DFT results

Q: What does PBEsol give for delafossite CuInO2 (10-10) (5.7 Å film)?
A: The work function is 5.56 eV.